Simulation summary

| compound | space group | method | result |
|---|---|---|---|
| Ba3As2 | I-42d, No. 122 | r2SCAN+rVV10 shifted to the HSE06 gap | static refractive index n(0) 3.11; ε_inf 9.65; refractive index at 589 nm 3.62; optical birefringence (λ → ∞) 0.247; birefringence value (Δn) at λ = 589 nm 0.035; photon energy hν at the 1 per micron onset of direct absorption 0.77 eV |
| LiMnI3 | C2/m, No. 12 | r2SCAN+U+rVV10 shifted to the HSE06 gap | static refractive index n(0) 1.95; ε_inf 3.82; refractive index at 589 nm 2.02; optical birefringence (λ → ∞) 0.031; birefringence value (Δn) at λ = 589 nm 0.034; νd 22 |
| ThSn2O6 | C2/m | r2SCAN shifted to the HSE06 gap | static refractive index n(0) 1.90; ε_inf 3.60; refractive index at 589 nm 1.93; optical birefringence (λ → ∞) 0.034; birefringence value (Δn) at λ = 589 nm 0.037; νd 41 |
| ZnSnF4 | P1, No. 1 | r2SCAN shifted to the HSE06 gap | static refractive index n(0) 1.73; ε_inf 3.00; refractive index at 589 nm 1.77; optical birefringence (λ → ∞) 0.095; birefringence value (Δn) at λ = 589 nm 0.124; νd 24 |
| K2HgGeBr6 | R3, No. 146 | r2SCAN+rVV10 shifted to the HSE06 gap | static refractive index n(0) 2.30; ε_inf 5.27; refractive index at 589 nm 4.09; optical birefringence (λ → ∞) 0.026; birefringence value (Δn) at λ = 589 nm 0.426; photon energy hν at the 1 per micron onset of direct absorption 2.11 eV |
| TlPbNdBr6 | P-31c | r2SCAN+rVV10 shifted to the HSE06 gap | static refractive index n(0) 2.00; ε_inf 3.99; refractive index at 589 nm 2.08; optical birefringence (λ → ∞) 0.045; birefringence value (Δn) at λ = 589 nm 0.052; νd 18 |
| LiBaLaSe3 | Cmcm | r2SCAN+rVV10 shifted to the HSE06 gap | static refractive index n(0) 2.37; ε_inf 5.61; refractive index at 589 nm 2.53; optical birefringence (λ → ∞) 0.074; birefringence value (Δn) at λ = 589 nm 0.095; photon energy hν at the 1 per micron onset of direct absorption 2.95 eV |
| C7H7N13O7 | P-1, No. 2 | r2SCAN+rVV10 shifted to the HSE06 gap | static refractive index n(0) 1.87; ε_inf 3.50; refractive index at 589 nm 1.95; optical birefringence (λ → ∞) 0.613; birefringence value (Δn) at λ = 589 nm 0.722; νd 14 |